First-principles data

When tetragonal Ge3Si (space group P-4m2) is calculated with r2SCAN meta-GGA, the compliances at 0 K (S11 + S12) is 6.63 1/TPa, the compliances at 0 K (S13) is -2.30 1/TPa and the compliances at 0 K (S33) is 8.99 1/TPa.